[DFT-r2SCAN] amorphous Ga-Zn-O with Ga:Zn = 1:2, O atom (neighbours Ga at 1.85 Å (which has 4 O), Ga at 1.92 Å (4 O), Ga at 2.00 Å (4 O); 2.51 Å from the defect) at interstitial H (charge -1; as H on metal; nearest metals Zn at 1.7 Å, Ga at 1.8 Å, Ga at 2.7 Å, Zn at 2.8 Å and Zn at 3.0 Å) (remark: such values missed their lab check; a learned potential made the glass; usually not the lowest form at this charge; includes a lasting rearrangement of the glass): ¹⁷O NMR quadrupolar coupling parameter C_Q = 5.57 MHz, EFG asymmetry parameter η = 0.20